An I(Se) center (site 1 of 2) in C2NSe3Zr6 [C2/m] (sublattice concentration 1/9) was studied in MACE-MPA-0 (machine-learned potential), where its ΔE_sub equals 2.45 eV.

A neutral Cu(Zn) center in Cu2Hf3Zn3 [P-62m] (cell size N_atoms = 24) was studied in r2SCAN, where its average outward movement of the atoms coordinating the defect site equals -0.026 Å and its maximum host-atom displacement equals 0.208 Å.

Within PBEsol, a neutral Va(Zn) center (6-fold site) in Ag5La3Zn6 [C2/m] (cell size N_atoms = 28) is found to have a D(E) averaged from about 0.4 eV below to about 0.4 eV above EF of 0.611 states/eV per atom.

A (100)-oriented film of BiCa2Pd2 (thickness: approx. 8 Å, indexing: ordered cell, substitution: Sr for outermost Ca) was studied in PBEsol, where its work function equals 2.52 eV.

W substituting for Ga (site 2 of 2) in CaGa4O7 [C2/c] (1 in 8) was studied in r2SCAN, where its total magnetic moment per cell equals 1 μB and its maximum local spin moment equals 0.442 μB.

Within r2SCAN+D3(BJ), NbVO5 [P21/m] is found to have a heat of formation of -2.64 eV atom⁻¹.

A sheet of CaPS3 [C2/m] (1 layer) was studied in HSE06+D3(BJ), where its ionization potential (IP) equals 7.61 eV.

Within mBJ, a P(As) center (site 1 of 2) in Al5As2Sb3 [Cm] (sublattice concentration 1/6) is found to have a theoretical max. energy gap near EF of 1.677 eV and a theoretical occupied-unoccupied gap of 1.677 eV.

A neutral O(i) center in Ag6AlCu5 [Amm2] (cell size N_atoms = 36) was studied in r2SCAN, where its maximum host-atom displacement equals 0.319 Å.

Within PBEsol+DMFT, CoPd3 (11-20) [R-3m] (4.0 Å thick layer) is found to have a theoretical energy gap of 0.00 eV.

Within SevenNet-l3i5+D3(BJ) (machine-learned potential), a neutral Va(P) center in CaH4O4P2 [C2/c] (44-atom supercell, elemental reference states) is found to have an E_f of 1.87 eV.

monoclinic AlNbO4 [C2/m] was studied in HSE06, where its theoretical max. energy gap near EF equals 5.227 eV and its theoretical occupied-unoccupied gap equals 5.227 eV.

Within PBEsol+DMFT, Zn substituting for Fe (next to 4 B, 8 Co, 1 Fe and 2 Ni) in Fe3Co4NiB4 [Cmm2] (1 in 9) is found to have a largest screened d-shell local moment in the paramagnetic phase of 1.296 μB and a largest instantaneous d-shell moment m_inst of 2.096 μB.

AlGa2N4Sc [Pm] was studied in LDA, where its heat of formation equals -1.30 eV atom⁻¹.

Br substituting for Se in CdZn7S7Se [P3m1] (1 in 4) was studied in SOGGA (remark: doubtful: it includes the strain energy of another functional's geometry), where its ΔE_sub equals 0.59 eV.

Within LAK, a Nb(Al) center in τ-AlMn (dopant: Nb, 25%) is found to have a D(E) averaged from about 0.4 eV below to about 0.4 eV above EF of 0.386 states/eV per atom, a spin polarisation of the electronic states near the Fermi level of 1.63 %, a total magnetic moment per cell of 12.3 μB and a maximum local spin moment of 3.612 μB.

An Ir(Ni) center in hcp Ni [P63/mmc] (sublattice concentration 1/36) was studied in LDA (remark: doubtful), where its total magnetic moment per cell equals 22.35 μB.

AgInSn2 [P4/mmm] was studied in optB88-vdW (remark: doubtful: it includes the strain energy of another functional's geometry), where its heat of formation equals 0.12 eV atom⁻¹.

Within HSE06, Ag6InSb [I4/mmm] is found to have a theoretical energy gap of 0.00 eV.

A neutral Va(Pd) center in PdSn2 [Fm-3m] (cell size N_atoms = 24) was studied in r2SCAN+D3(BJ) (remark: doubtful), where its D(E) averaged from about 0.4 eV below to about 0.4 eV above EF equals 0.345 states/eV per atom.

Within HSE06, As3Sc10Se3 [P-62m] is found to have a D(E) averaged from about 0.4 eV below to about 0.4 eV above EF of 0.521 states/eV per atom.

Within PET-MAD-S 1.6 (machine-learned potential), Ga2LaPd2Sc (10-10) [P-3m1] (3.8 Å thick layer) is found to have a surface energy γ of 1.49 J m⁻².

Co2CrFe [C2/m] was studied in PET-OMat-S (machine-learned potential), where its B0 equals 61 GPa.

Within optB86b-vdW, FrLiPo [P4/nmm] (remark: doubtful: it includes the strain energy of another functional's geometry) is found to have a heat of formation of -0.93 eV atom⁻¹.

A Te(Se) center (next to 2 Mo and 1 Sn) in a sheet of MoSe4Sn (sublattice concentration 1/24) was studied in HSE06 (remark: doubtful), where its work function equals 5.52 eV.

A neutral In(Al) center (next to 4 As) in Al3As4In2P [I-4m2] (cell size N_atoms = 30) was studied in HSE06, where its theoretical max. energy gap near EF equals 1.685 eV and its theoretical occupied-unoccupied gap equals 1.685 eV.

Within HISS+SOC, a nanosheet of BiSbSeTe2 [R-3m] (layer number N = 1) is found to have a theoretical direct gap Eg,dir of 0.826 eV and a reciprocal of the direction-averaged inverse hole effective mass of 0.248 m₀.

P substituting for S (site 2 of 3) in InGaS3 [P61] (1 in 18) was studied in r2SCAN, where its total magnetic moment per cell equals 1 μB and its maximum local spin moment equals 0.427 μB.

Co3Ga (100) [I4/mmm] (7.2 Å thick layer) was studied in r2SCAN+rVV10, where its D(E) averaged from about 0.2 eV below to about 0.2 eV above EF equals 0.511 states/eV per atom, its spin polarisation of the electronic states near the Fermi level equals -34.34 % and its maximum local spin moment equals 1.946 μB.

Hf2TiMoN2 [Amm2] was studied in PET-OMAD-S (machine-learned potential), where its frequency of the lowest Γ-point optical mode (negative values denote imaginary frequencies) equals 100.8 cm⁻¹.

A neutral Pt-on-Ir antisite in Zr2IrPt3Si4 [P-4m2] (40-atom cell) was studied in r2SCAN+D3(BJ), where its D(E) averaged from about 0.4 eV below to about 0.4 eV above EF equals 0.233 states/eV per atom.

Within PBEsol, AuGa2RhSr (110) [P4/nmm] (4.4 Å thick layer) is found to have a surface energy γ of 1.14 J m⁻².